Simulation summary

When Al3BS6 in P1, #1 is calculated with time-dependent LDA, the energy of the dominant peak in the electron energy-loss spectrum from time-dependent DFT is 19.5 eV.
We ran r²SCAN+rVV10 on Ba2CuS2Cl2 in I4/mmm, #139 and found that its cell volume per atom is 25.5 A^3/atom.
When calcium nickel phosphide (CaNi2P2) in I4/mmm, #139 is calculated with r2SCAN, the electrical resistivity due to phonon scattering at 300 K along the least resistive direction is 9.62 uOhm cm, the ρ_max/ρ_min over crystal directions is 1.91, the phonon-limited resistivity at 77 K from the Ziman formula (r2SCAN) is 1.79 uOhm cm, the temperature coefficient of the phonon-limited resistivity at 300 K in r2SCAN is 0.383 % per K, the r2SCAN Drude scattering time τ at 300 K is 15.7 fs and the ħω_p (r²SCAN) is 4.70 eV.
We ran r2SCAN on Na3Ge3AsP2 in P3m1, #156 and found that its cell volume per atom is 22.5 A^3/atom.